{"formula": "Yb in place of Al at the 180° domain wall on (10-10) in wurtzite AlN", "case": "the zigzag inversion boundary IDB*, charge 0, one defect per 93 Å² of wall", "xc": "LDA on r²SCAN+rVV10 geometries", "remark": "not checked against measurements", "defect–domain-wall binding energy (positive = attractive) [eV]": 0.053, "defect energy offset between the two domains, magnitude [eV]": 0.000}
{"formula": "N in place of O at the 180° domain wall on (110) in polar orthorhombic (Pca21) HfO2", "case": "with the tetragonal pattern reversed and the polar layers in register, charge -1, defect at (0.25, 0.75, 0.25) of the non-polar parent's cell, 3-fold O site, one defect per 73 Å² of wall", "xc": "LDA on r²SCAN+rVV10 geometries", "remark": "not checked against measurements; uncorrected for its images' field, which can attract the wall", "defect–domain-wall binding energy (positive = attractive) [eV]": -0.002, "defect energy offset between the two domains, magnitude [eV]": 0.000}
{"formula": "paired Al_Zr and V_O at the 180° DW on (100) in o-ZrO₂ (Pca2_1)", "case": "with the tetragonal pattern kept and the polar layers in register, charge +1, defect at (0, 0, 0) and (0.25, -0.25, 0.25) of the non-polar parent's cell, 3-fold O site, one defect per 51 Å² of wall", "xc": "PBEsol on r²SCAN+rVV10 geometries", "remark": "not checked against measurements; the defect partly reverses its neighbours; the wall slides freely from some places; the fixed cell favours places midway through a step; uncorrected for its images' field, which can attract the wall", "defect–domain-wall binding energy (positive = attractive) [eV]": 0.184}
{"formula": "an interstitial O at the 180° domain wall on (010) in polar orthorhombic (Pca21) HfO2", "case": "with the tetragonal pattern kept and the polar layers in register, charge -2, defect at (0, 0, 0.5) of the non-polar parent's cell, one defect per 53 Å² of wall", "xc": "LDA on r²SCAN+rVV10 geometries", "remark": "not checked against measurements; the defect partly reverses its neighbours; the defect changes its form as the wall passes; a layer can be half reversed, so the wall's places are only nominal; the extra O can hold its layer partly reversed; the wall slides freely from some places; uncorrected for its images' field, which can attract the wall", "defect–domain-wall binding energy (positive = attractive) [eV]": 0.029}